Calculated properties

LAK on r2SCAN geometries predicts that an O atom (bonded to 2 In and 1 Zn; 3.24 Å from the defect) at interstitial H (charge -1; as H on metal; nearest metals Zn at 1.6 Å, In at 2.1 Å, Ga at 2.3 Å, Ga at 2.9 Å and Ga at 3.0 Å) in amorphous InGaZnO4 (cooled at 270 K/ps) (remark: such values missed their lab check; a learned potential made the glass; usually not the lowest form at this charge) has a C_Q(¹⁷O) of 4.34 MHz.